Calculated properties

non-crystalline HfO₂ confined between the (001) faces of two TiN electrodes, Hf atom (bonded to 6 O at 1.95 to 2.50 Å and 1 N at 2.31 Å; bonded to the added O; 2.4 Å into the amorphous HfO2 from the electrode's outer plane) at interstitial O (1.9 Å into the amorphous HfO2 from the electrode's outer plane) in a stack by LAK ΔSCF on r2SCAN geometries (remark: atoms' shifts narrowly missed their lab check; one small model of the interface; the stack has a lower, rebuilt form; includes a wider rearrangement of the stack; atoms move off their sites; a final state screened by an electron from the metal, up to 1 eV under the poorly screened one; the oxide's binding energies are probably too high) → Fermi-referenced Hf 4f binding energy of the solid minus the vacuum-referenced value for HfF₄ gas -8.15 eV
monoclinic HfO2(010) between Mo(110) electrodes with 5.6 more O per nm², Hf atom (bonded to 6 O at 2.03 to 2.29 Å; 2.2 Å from the defect's centre; 3.2 Å into the monoclinic HfO2(010) from the electrode's outer plane) at an O vacancy (4.3 Å into the monoclinic HfO2(010) from the electrode's outer plane) in a stack by PBEsol ΔSCF on r2SCAN geometries (remark: atoms' shifts narrowly missed their lab check; one small model of the interface; a lower structure may be missing; the oxide's binding energies are probably too high) → Fermi-referenced Hf 4f binding energy of the solid minus the vacuum-referenced value for HfF₄ gas -8.87 eV
TiN(111)–orthorhombic Hf₀.₅Zr₀.₅O₂–TiN(111) sandwich structure with its oxygen content raised by 5.6 atoms/nm², Hf atom (bonded to 6 O at 2.00 to 2.28 Å; 2.1 Å from the defect's centre; 2.8 Å into the orthorhombic Hf0.5Zr0.5O2 from the electrode's outer plane that the polarization points towards) at an O vacancy (3.9 Å into the orthorhombic Hf0.5Zr0.5O2 from the electrode's outer plane that the polarization points towards) in a stack by PBEsol ΔSCF on r2SCAN geometries (remark: atoms' shifts narrowly missed their lab check; one small model of the interface; the oxide has a head-to-head domain wall; a final state screened by an electron from the metal, up to 1 eV under the poorly screened one; the oxide's binding energies are probably too high) → Fermi-referenced Hf 4f binding energy of the solid minus the vacuum-referenced value for HfF₄ gas -8.76 eV